First-principles data

| compound | case | theory | remark | quadrupole interaction constant C_Q of the ⁷¹Ga nucleus [MHz] | quadrupole asymmetry parameter η |
|---|---|---|---|---|---|
| InGaZnO4 with an amorphous structure | Ga atom (bonded to 5 O; 3.89 Å from the defect) at an O vacancy holding two H (charge 0; as two H on metals; the missing O was bonded to 3 In and 1 Zn; nearest metals Zn at 1.9 Å, In at 2.2 Å, In at 2.2 Å, In at 2.3 Å and Zn at 3.0 Å) | r2SCAN | such values missed their lab check; a learned potential made the glass | -9.0 | 0.56 |